Simulation summary

## clean Si(001)-(2×1) surface, band of the antisymmetric Si-Cl stretch of Cl bonded to Si (one mode per cell) at the reacting site after the step SiH2Cl2(g) → SiHCl2* + H* (at the two atoms of one dimer (bare Ge and bare Ge)), 2.4 nm² cell
rev-vdW-DF2 results
remark: the product may have lower forms
mean length of the stretching bonds: 2.068 Å

## hydroxylated monoclinic HfO$_2$(-111) with terminal and bridging OH densities of 2.3 and 2.3 nm⁻² respectively, band of the O-H stretch of hydrogen-bonded OH bonded to two Hf (the higher in wavenumber of 2 such; one mode per cell) at the reacting site after the step O-H* + WF6 → O-WF5* + HF, 1.3 nm² cell
PBEsol results
remark: the product may have lower forms
mean length of the stretching bonds: 0.991 Å

## α-cristobalite SiO$_2$(101) surface with 4.9 single silanol groups per nm², band of the antisymmetric C-H stretch of CH3 bonded to Si (4 modes per cell) at the reacting site after the step O-H* + SiMe3Cl → O-SiMe2Cl* + CH4, 1.6 nm² cell
PBEsol results
remark: the product may have lower forms
mean length of the stretching bonds: 1.103 Å

## β-Si3N4(0001) with 6.0 OH and 6.0 NH per nm², band of the Si-O stretch of OH bonded to Si (mixed with the antisymmetric Si-N stretch of NH bonded to two Si; motion of the slab's own bonds; 15 modes per cell), 1.5 nm² cell
rev-vdW-DF2 results
mean length of the stretching bonds: 1.645 Å

## GaN(10-10), with one OH on each top Ga and one H on each top N, band of the antisymmetric Ga-N stretch of NH bonded to three Ga (mixed with the skeletal bend at NH bonded to three Ga; skeletal bend at Ga bonded to three N and O; 11 modes per cell), 1.0 nm² cell
PBEsol results
mean length of the stretching bonds: 1.946 Å

## clean Ru(0001), band of the Mo-F stretch of F bonded to Mo (one mode per cell) at the reacting site after the step MoF6 → MoF5* + F*, 1.0 nm² cell
rev-vdW-DF2 results
remark: the product may have lower forms
mean length of the stretching bonds: 1.852 Å

## (OH + H)/AlN(10-10) at full coverage (one OH atop each surface Al, one H atop each surface N), band of the N-H stretch of weakly hydrogen-bonded NH bonded to three Al (6 modes per cell), 0.9 nm² cell
r2SCAN+rVV10 results
mean length of the stretching bonds: 1.028 Å
Cartesian force constant between the bond's two atoms (along the bond): 36.8 eV/Å²
hydrogen-bond length from H to O: 2.23 Å

## fluorinated wurtzite ZnO(10-10), with 11.9 F per nm², band of the symmetric Zn-F stretch of F bonded to two Zn (mixed with the skeletal bend at Zn bonded to two F and two O; 4 modes per cell), 1.3 nm² cell
r2SCAN+rVV10 results
mean length of the stretching bonds: 1.940 Å
Cartesian force constant between the bond's two atoms (along the bond): 7.4 eV/Å²
share of the named motion in the band: 49 %

## Ge(100)-(2×1) surface made up of H–Ge–Ge–OH dimers with all OH groups on one side of the row, band of the O-H stretch of OH bonded to Ge (3 modes per cell) at the reacting site before the step O-H* + MoO2Cl2 → O-MoO2Cl* + HCl, 1.3 nm² cell
PBEsol results
mean length of the stretching bonds: 0.976 Å

## hydroxylated α-Al$_2$O$_3$(0001) with a bridging OH density of 15.3 nm⁻², band of the O-H stretch of hydrogen-bonded OH bonded to two Al (2 modes per cell) at the reacting site before the step O-H* + Hf(MeCp)2Me(OMe) → O-Hf(MeCp)2(OMe)* + CH4, 1.4 nm² cell
r2SCAN+rVV10 results
mean length of the stretching bonds: 0.973 Å
Cartesian force constant between the bond's two atoms (along the bond): 43.7 eV/Å²
hydrogen-bond length from H to O: 2.08 Å